DFT results

r²SCAN on HSE06 geometries predicts that the B_C-Ga_Si complex in 4H-SiC (4H polytype, charge -1, spin 1/2, on the hexagonal site of Si and the quasi-cubic site of C, about Cs symmetry, nucleus: Si with 3 C at 1.89 to 1.90 Å and 1 B at 1.91 Å, 1.91 Å from the atom with the most spin) has an atomic spin population (Voronoi partitioning) of 0.009 electrons. HSE06 gives the Ba_Hf-Cu_i complex in monoclinic HfO2 (charge 0, spin 1/2, about C1 symmetry, nucleus: Hf with 7 O at 2.05 to 2.30 Å, 3.8 Å from the atom with the most spin) an atomic spin population (Voronoi partitioning) of 0.004 electrons, a PAW-sphere p spin population of the atom of 0.001 electrons and a d contribution to the site's PAW-sphere spin magnetisation of 0.003 electrons.